Computed values

Compound; Symmetry; Functional; net magnetization [μB per atom]
KTmO₂; R3̄m; PBEsol; 0.5